Calculated properties

Calculations on RbNiAsF6 (space group P3) with r²SCAN+U yield a dNN(As–F) of 1.91 Å, a dNN(Ni–F) of 1.94 Å and a dNN(Rb–F) of 2.73 Å.